r2SCAN run on Sm₂NiGa₉Ge₂ in #129 finished: λ at the reflectance dip = 420 nm, reflectance R(λ_dip) = 60 %
r2SCAN run on Sc2Ni4Ga3 in Cmce finished: λ at the reflectance dip = 400 nm, reflectance R(λ_dip) = 43 %
r2SCAN run on La3Pd2B2N3 in I4/mmm finished: λ at the reflectance dip = 560 nm, reflectance R(λ_dip) = 21 %
r2SCAN run on Mn₄Co₃Pt in #47 finished: λ at the reflectance dip = 670 nm, reflectance R(λ_dip) = 43 %
r2SCAN run on ScCuBeP2 in P3m1 finished: λ at the reflectance dip = 430 nm, reflectance R(λ_dip) = 39 %
r2SCAN+rVV10 run on CuSbSe₃ in #36 finished: λ at the reflectance dip = 550 nm, reflectance R(λ_dip) = 25 %
r2SCAN run on Mn₃Fe in #47 finished: λ at the reflectance dip = 470 nm, reflectance R(λ_dip) = 51 %
r2SCAN run on Sr₅AgIn₄ in #123 finished: λ at the reflectance dip = 530 nm, reflectance R(λ_dip) = 53 %
r2SCAN run on Sc₂NiAl in #123 finished: λ at the reflectance dip = 720 nm, reflectance R(λ_dip) = 43 %
r2SCAN run on Ag₂Au₃Zn₆ in #65 finished: λ at the reflectance dip = 470 nm, reflectance R(λ_dip) = 67 %
r2SCAN run on PdSbS in #29 finished: λ at the reflectance dip = 480 nm, reflectance R(λ_dip) = 42 %
r2SCAN run on CaScZrPt2 in I-4m2 finished: λ at the reflectance dip = 430 nm, reflectance R(λ_dip) = 32 %